{"formula": "Ag2ZnCl4", "sg": "I-4", "xc": "RS-DDH", "calculated largest spacing between adjacent energy levels near the Fermi level [eV]": 4.919, "calculated ε(lowest unoccupied) − ε(highest occupied) [eV]": 4.919}
{"formula": "PtNi3Si2", "sg": "P4mm", "case": "neutral Si vacancy (next to 8 Ni and 1 Pt), 24-atom cell, from the pure elements", "xc": "MACE-MPA-0 (machine-learned potential)", "defect formation enthalpy ΔH_f [eV]": 2.95}
{"formula": "In4Se3S", "case": "Sb substituting for Se (site 3 of 3) in a sheet, 1 in 12", "xc": "DFT-r2SCAN", "remark": "doubtful", "ionization potential [eV]": 6.06}
{"formula": "α′-AlH3", "case": "neutral H vacancy (site 2 of 4), simulation box of 72 atoms", "xc": "vdW-DF", "total spin moment m_s of the cell [μ_B]": 1, "largest atomic spin magnetic moment [μ_B]": 0.276}
{"formula": "In3S4", "sg": "P-1", "case": "Se substituting for S (5-fold site), 1 in 20", "xc": "DFT-PBEsol", "density of states N(E) averaged over approximately E_F ± 0.4 eV [states/eV per atom]": 0.203}
{"formula": "CaCu4Zn2(101) surface", "sg": "#139", "case": "7.8 Å thick film", "xc": "SOGGA", "density of states N(E) averaged over approximately E_F ± 0.2 eV [states/eV per atom]": 0.435}
{"formula": "Ag3AuC4N4S4", "sg": "#1", "xc": "DFT-PBEsol", "hole effective mass (harmonic mean over directions) [m₀]": 0.940, "mixing energy relative to AgCNS and AuCNS in the C2/c structure [meV/atom]": 2.552}
{"formula": "Fe4Pt3Pd2", "sg": "#12", "xc": "r²SCAN+rVV10", "calculated bandgap energy [eV]": 0.00}
{"formula": "W2B", "sg": "#140", "case": "Ni substituting for W, 1-in-16 replacement", "xc": "MACE-MPA-0 (machine-learned potential)", "substitution energy E_sub [eV]": 0.47}
{"formula": "β1-Cu3Al", "sg": "#225", "case": "Mo substituting for Al, 1-in-8 replacement", "xc": "WC", "remark": "doubtful: it includes the strain energy of another functional's geometry", "substitution energy E_sub [eV]": 2.87}
{"formula": "Ca3BSbO3", "sg": "#194", "case": "Ge substituting for B, 1-in-6 replacement", "xc": "PET-OMat-S (machine-learned potential)", "substitution energy E_sub [eV]": 3.52}
{"formula": "CaRh3O4", "sg": "#223", "xc": "DFT-r2SCAN", "a [Å]": 5.680}